DFT results

When Sr2OsBiO6 (R-3, #148) is calculated with TASK, the net moment is 0.30 μB/atom. When Ru4IrCo (P3m1, #156) is calculated with vdW-DF2, the net moment is 0.21 μB/atom. As measured, CoFe (Pm-3m) has a saturation moment per atom of 2.5 μB (0 K). When CoFe (Cmme, #67) is calculated with DFT-PBEsol, the net moment is 2.10 μB/atom. We ran DFT-HSE06 on M-EuTaO4 and found that its net moment is 1.00 μB/atom.